Simulation summary

1. clean Ru(0001), Ti atom (in Cl2Ti; bonded to 2 Cl, and to 4 Ru of the surface) of the adsorbed product of the step TiCl3* → TiCl2* + Cl* (earlier: TiCl4 dissociates at its bond to Cl), 0.99 nm⁻² coverage: PBEsol ΔSCF on r2SCAN+rVV10 geometries (remark: not checked against measurements; the product may have lower forms; less sure for a transition metal in a compound) work-function-corrected Ti 2p3/2 binding energy shift vs. Ti with 4 bonded Cl neighbours in TiCl₄ vapour (Φ of the adsorbate-free surface added) -5.15 eV
2. amorphous 5:1:6 indium-gallium-zinc oxide, O atom (bonded to 3 In and 1 Zn; 3.56 Å from the defect) at interstitial H (charge -1; as a hydroxyl; nearest metals In at 2.6 Å, In at 2.7 Å, In at 2.7 Å, Zn at 2.8 Å and Ga at 2.9 Å): r2SCAN (remark: such values missed their lab check; a learned potential made the glass; metals trap two of the electrons, and in HSE06 such forms are almost never as stable as charge +1; includes a lasting rearrangement of the glass) ¹⁷O quadrupole coupling C_Q (eQV_zz/h) 1.73 MHz, η (EFG) 0.38
3. dissociative ionization of gas-phase WOCl₄(AsH₃) by electron impact to give WCl₄(AsH₃)⁺ + O + 2e⁻: PBE0-D3(BJ)//ωB97X-D3(BJ) (remark: not checked against measurements) reaction threshold energy from thermochemistry at 0 K 13.30 eV
4. *H₂O → *OH + *H on Ir(111) predosed with fluorine to 13.6 atoms nm⁻², cell cross-section 1.03 nm^2: r2SCAN+rVV10//rev-vdW-DF2 (remark: not checked against measurements) reaction energy for separately adsorbed reactants and products 1.42 eV